DFT results

Task: estimate the PBE result for PtRhCo2 in R-3m.
Answer: volume 13.2 Å³ per atom

Q: What does PET-OMAD-S (machine-learned potential) give for Hf2CS MAX phase in P63/mmc?
A: The volume is 14.5 Å³ per atom.

Task: estimate the AM05 result for IrCo in R-3m (uniaxially strained by +1.6% along [11-20]) (remark: not the ground state).
Answer: volume 12.4 Å³ per atom

Q: What does EAM (force field) give for FePdNi in Imm2 (uniaxially strained by -3% along [010])?
A: The volume is 12.6 Å³ per atom.